First-principles data

According to DFT (r2SCAN), a Sc atom occupying a Hf lattice site neighboring an Al atom occupying a Hf lattice site in o-HfO2 (Pca2_1) has a complex binding energy for (Al_{Hf}–Sc_{Hf})²⁻ from Al_{Hf}⁻ + Sc_{Hf}⁻ (isolated defects minus complex) of -0.09 eV.

At the PBE0 level, a vacancy on the Al sublattice neighboring a Si atom occupying an Al lattice site in corundum (Al2O3) (remark: Si_Al–v_Al can rearrange into a lower defect; v_Al can rearrange into a lower defect) shows a complex binding energy for (Si_{Al}–V_{Al})⁺ from Si_{Al}⁺ + V_{Al}⁰ (isolated defects minus complex) of 0.73 eV, a complex binding energy for (Si_{Al}–V_{Al})⁰ from Si_{Al}⁺ + V_{Al}⁻ (isolated defects minus complex) of 1.06 eV, a complex binding energy for (Si_{Al}–V_{Al})⁻ from Si_{Al}⁺ + V_{Al}²⁻ (isolated defects minus complex) of 1.37 eV and a complex binding energy for (Si_{Al}–V_{Al})²⁻ from Si_{Al}⁺ + V_{Al}³⁻ (isolated defects minus complex) of 1.62 eV.

At the DFT (r2SCAN) level, a H interstitial defect neighboring a Si atom occupying a Ge lattice site in alpha-quartz GeO2 (P3_121) shows a complex binding energy for (Si_{Ge}–H_{i})⁺ from Si_{Ge}⁰ + H_{i}⁺ (isolated defects minus complex) of -0.05 eV.

According to DFT (r2SCAN), a Be atom occupying a Ga lattice site neighboring an As-on-Ga antisite defect in GaAs has a complex binding energy for (As_{Ga}–Be_{Ga})⁺ from As_{Ga}²⁺ + Be_{Ga}⁻ (isolated defects minus complex) of 0.55 eV, a complex binding energy for (As_{Ga}–Be_{Ga})⁰ from As_{Ga}⁺ + Be_{Ga}⁻ (isolated defects minus complex) of 0.31 eV and a complex binding energy for (As_{Ga}–Be_{Ga})⁻ from As_{Ga}⁰ + Be_{Ga}⁻ (isolated defects minus complex) of 0.07 eV.